First-principles data

According to r2SCAN, Nb2Ru3Sn2 [R3m] has a density of 9.84 g/cm³, an energy above competing phases of -89 meV/atom and a cohesive energy of 5.85 eV/atom. According to r2SCAN, the Ca1 Ge1 Li2 O4(100) surface [I4̄2m] has a semilocal ionisation energy of 8.00 eV and a semilocal electron affinity of 2.88 eV.